Simulation summary

Compound & System & Functional & Remark & Result \\
\hline
free-standing (010) slab of polar orthorhombic (Pca21) HfO₂ with 6 cation layers & c-polar, clean 2×1 slab cell, 1 Ti substituting Hf per 53 Å² cell, dopants mid-film & r2SCAN+rVV10 & not checked against measurements & mean bond-vector displacement upon doping in cation plane 1, counted from the undoped film's higher-vacuum-level face 0.04 Å; mean bond-vector displacement upon doping in cation plane 2, counted from the undoped film's higher-vacuum-level face 0.09 Å; mean bond-vector displacement upon doping in cation plane 3, counted from the undoped film's higher-vacuum-level face 0.18 Å; mean bond-vector displacement upon doping in cation plane 4, counted from the undoped film's higher-vacuum-level face 0.16 Å; mean bond-vector displacement upon doping in cation plane 5, counted from the undoped film's higher-vacuum-level face 0.06 Å; mean bond-vector displacement upon doping in cation plane 6, counted from the undoped film's higher-vacuum-level face 0.02 Å \\
a free-standing (001) film of 6 cation layers cut from monoclinic (P21/c) Hf0.5Zr0.5O2 & Hf and Zr in alternate planes, 2×1 cell, bare, doped with 2 La for Hf and 1 O vacancy per 53 Å² cell, dopants in the outermost cation layer at the face with the lower vacuum level before doping & r2SCAN+rVV10 & not checked against measurements; includes a lasting rearrangement of the host & mean bond-vector displacement upon doping in cation plane 1, counted from the undoped film's higher-vacuum-level face 0.01 Å; mean bond-vector displacement upon doping in cation plane 2, counted from the undoped film's higher-vacuum-level face 0.02 Å; mean bond-vector displacement upon doping in cation plane 3, counted from the undoped film's higher-vacuum-level face 0.04 Å; mean bond-vector displacement upon doping in cation plane 4, counted from the undoped film's higher-vacuum-level face 0.08 Å; mean bond-vector displacement upon doping in cation plane 5, counted from the undoped film's higher-vacuum-level face 0.20 Å; mean bond-vector displacement upon doping in cation plane 6, counted from the undoped film's higher-vacuum-level face 0.85 Å \\
7-cation-layer α-Al₂O₃(0001) slab (corundum, R-3c) in vacuum & Sc-doped, 1 Sc for Al per 78 Å² cell, dopants in the topmost cation plane, bare, 2 × 2 lateral supercell, indexing cell 4.8 × 4.8 × 13.0 Å & r2SCAN+rVV10 & not checked against measurements & average bond-vector distortion on doping, cation layer 1 counted from the dopant side 0.10 Å; average bond-vector distortion on doping, cation layer 2 counted from the dopant side 0.02 Å; average bond-vector distortion on doping, cation layer 3 counted from the dopant side 0.01 Å; average bond-vector distortion on doping, cation layer 4 counted from the dopant side 0.01 Å; average bond-vector distortion on doping, cation layer 5 counted from the dopant side 0.00 Å; average bond-vector distortion on doping, cation layer 6 counted from the dopant side 0.00 Å \\
free-standing (001) slab of polar orthorhombic (Pca21) ZrO₂ with 6 cation layers & [001] polar axis, 1×2 in-plane cell, 2 × (OH⁻ added to the positive side, H⁺ to the negative side), 2 × Zr→La substitution and 1 × O vacancy in each 53 Å² cell, dopants at mid-thickness & r2SCAN+rVV10 & not checked against measurements; the doped film is only metastable & mean doping-induced bond-vector change in cation layer 1 from the positive polar face 0.04 Å; mean doping-induced bond-vector change in cation layer 2 from the positive polar face 0.06 Å; mean doping-induced bond-vector change in cation layer 3 from the positive polar face 0.21 Å; mean doping-induced bond-vector change in cation layer 4 from the positive polar face 0.45 Å; mean doping-induced bond-vector change in cation layer 5 from the positive polar face 0.55 Å; mean doping-induced bond-vector change in cation layer 6 from the positive polar face 0.50 Å \\
free-standing 6-cation-layer (0001) slab of hexagonal P-3m1 La₂O₃ & indices on the 3.9×3.9×6.1 Å cell, (2×2) cell, no passivation, 1 substitutional Lu on La per 53 Å² supercell, dopants at mid-slab & r2SCAN+rVV10 & not checked against measurements & mean doping-induced bond-vector change in cation layer 1 from the surface, averaged over both faces 0.04 Å; mean doping-induced bond-vector change in cation layer 2 from the surface, averaged over both faces 0.04 Å; mean doping-induced bond-vector change in cation layer 3 from the surface, averaged over both faces 0.11 Å \\
a free-standing (100) film of 6 cation layers cut from polar orthorhombic (Pca21) HfO2 & polar axis c, 1×2 cell, bare, doped with 1 Nb for Hf and 1 N for O per 51 Å² cell, dopants in the outermost cation layer & r2SCAN+rVV10 & not checked against measurements; the doped film is only metastable & average bond-vector distortion on doping, cation layer 1 counted from the dopant side 0.10 Å; average bond-vector distortion on doping, cation layer 2 counted from the dopant side 0.07 Å; average bond-vector distortion on doping, cation layer 3 counted from the dopant side 0.02 Å; average bond-vector distortion on doping, cation layer 4 counted from the dopant side 0.01 Å; average bond-vector distortion on doping, cation layer 5 counted from the dopant side 0.01 Å; average bond-vector distortion on doping, cation layer 6 counted from the dopant side 0.00 Å \\
free-standing (010) slab of polar orthorhombic (Pca21) HfO₂ with 6 cation layers & polar axis c, 2×1 cell, bare, doped with 2 N for O and 1 O vacancy per 53 Å² cell, dopants in the outermost cation layer at the face with the higher vacuum level before doping & r2SCAN+rVV10 & not checked against measurements & mean bond-vector displacement upon doping in cation plane 1, counted from the undoped film's higher-vacuum-level face 0.41 Å; mean bond-vector displacement upon doping in cation plane 2, counted from the undoped film's higher-vacuum-level face 0.50 Å; mean bond-vector displacement upon doping in cation plane 3, counted from the undoped film's higher-vacuum-level face 0.16 Å; mean bond-vector displacement upon doping in cation plane 4, counted from the undoped film's higher-vacuum-level face 0.04 Å; mean bond-vector displacement upon doping in cation plane 5, counted from the undoped film's higher-vacuum-level face 0.02 Å; mean bond-vector displacement upon doping in cation plane 6, counted from the undoped film's higher-vacuum-level face 0.01 Å \\